First-principles data

formula & symmetry & system & experimental value & functional & bulk modulus [GPa] \\
\hline
BaZrO$_{3}$ & I4/mcm & - & - & r²SCAN & 159 \\
MgCd$_{2}$HgS$_{4}$ & P3m1 & lattice parameters set to MgCd$_{2}$HgSe$_{4}$ values & - & PBEsol & 31 \\
CaInCl$_{6}$ & Fm$\bar{3}$m & - & - & r²SCAN & 28 \\
Sr$_{2}$YO$_{3}$ & P$\bar{3}$m1 & 17% unlike-species pairs, P$\bar{3}$m1 ordering & - & PBEsol & 111 \\
NbRh & P4/mmm & - & - & PET-OMat-S (machine-learned potential) & 209 \\
Cr$_{2}$O & Pbcn & lattice parameters set to Cr$_{2}$N values & - & PBEsol & 305 \\
Ti$_{4}$AuAl$_{3}$ & P4/mmm & - & - & SevenNet-l3i5 (machine-learned potential) & 112 \\
Cs & Im-3m & - & bulk modulus 2 GPa (298 K, isothermal) & MACE-MPA-0 (machine-learned potential) & 31 \\